GGA-PBEsol predicts that Ge2 Hf1 Si2 Zr3 (space group Pm) has a mean density of states in a window of roughly ±0.2 eV centred on EF of 0.216 states/eV per atom.
LDA predicts that ZnGa2As2 (zinc gallium arsenide) (space group Cmmm) (on the lattice of MgGa2As2) (remark: doubtful: the k-mesh, or the interpolation on it, may be too coarse) has a mean density of states in a window of roughly ±0.2 eV centred on EF of 0.433 states/eV per atom.
GGA-PBEsol predicts that delta-Ni5Ga3 (+1% uniaxial strain along [001]) has a mean density of states in a window of roughly ±0.2 eV centred on EF of 0.485 states/eV per atom, an elastic strain energy of 0.562 meV per atom and a σ_uniaxial (tensile > 0) of 1.560 GPa.
GGA-PBEsol predicts that intermetallic PtAu2CdZn4 (space group R-3m) has a mean density of states in a window of roughly ±0.2 eV centred on EF of 0.265 states/eV per atom.